Within r2SCAN+rVV10, monoclinic BiPtO4 (space group C2, no. 5) is found to have a volume of 12.9 Å³ per atom.
Within r²SCAN, tetragonal CrCoIrPdPtZn3 (space group P4mm, no. 99) is found to have a largest atomic moment of 2.89 μB, a magnetisation of 0.00 T, a size of the spin polarisation at Fermi level of 0.00 % and a lead of parallel spins over the best other order of -60.2 meV per magnetic atom.
triclinic Zn3O2S (space group P1, no. 1) was studied in r2SCAN+rVV10, where its formation energy equals -1.40 eV per atom.
triclinic SrV2O4Se2 (space group P-1, no. 2) was studied in r²SCAN (remark: the magnetic order is undecided), where its magnetic moment equals 0.16 μB per atom.